{"compound": "Sn4S4TeSe3", "space_group": "Pm", "method": "r2SCAN+D3(BJ)", "formation energy [eV atom⁻¹]": -0.45}
{"compound": "CoPd2Ni", "space_group": "R3m", "method": "DFT-PBEsol", "formation energy [eV atom⁻¹]": 0.09}
{"compound": "TiCuGeSi", "space_group": "P4/nmm", "method": "DFT-HSE06", "remark": "doubtful: it includes the strain energy of another functional's geometry", "formation energy [eV atom⁻¹]": -0.41}
{"compound": "Li2HgSiSe4", "space_group": "Pmn21", "method": "PBEsol+D3(BJ)", "remark": "doubtful: it includes the strain energy of another functional's geometry", "formation energy [eV atom⁻¹]": -0.73}
{"compound": "Pd3AgCuAu3In4", "space_group": "P3m1", "method": "DFT-PBEsol", "formation energy [eV atom⁻¹]": -0.24}
{"compound": "La2Pd4Pt2Ga", "space_group": "C2/m", "method": "rMS-RPBEl", "remark": "doubtful: it includes the strain energy of another functional's geometry", "formation energy [eV atom⁻¹]": -0.87}
{"compound": "TaRuO4", "space_group": "I4_1md", "method": "DFT-r2SCAN", "formation energy [eV atom⁻¹]": -2.22}
{"compound": "Hf2WTiC4", "space_group": "R3m", "method": "DFT-PBEsol", "formation energy [eV atom⁻¹]": -0.73}